Cd3ZnS2Se2 (space group #8), (010)-oriented surface, film 8.4 angstroms in thickness by LDA -> electron affinity (EA) 4.50 eV
CaMoO4, (001) surface slab, thickness ≈ 8 Å, Se substituted for the outermost O by HSE06@PBE -> electron affinity (EA) 4.11 eV
SnGeO4 (space group #119), (100)-oriented surface, film 3.9 angstroms in thickness by PBE -> electron affinity (EA) 5.45 eV
Sn2S3Se (space group #31), 2D sheet, 2-layer-thick film by revPBE+D3 (remark: doubtful) -> electron affinity (EA) 5.00 eV
Mg2ZnO3 (space group #164), (10-10)-oriented surface, film 5.2 angstroms in thickness by PBE+D3(BJ) -> electron affinity (EA) 4.23 eV
monoclinic InGaO3 (space group C2/m), (100) surface, 19.4 Å film by revPBE+D3(BJ) -> electron affinity (EA) 4.99 eV
Pb2SeTe (space group P-1), (001) surface, 7.3 Å film by r2SCAN -> electron affinity (EA) 3.74 eV
Cd4SSe3 (space group #8), (010)-oriented surface, film 10.6 angstroms in thickness by revPBE+D3(BJ) -> electron affinity (EA) 4.09 eV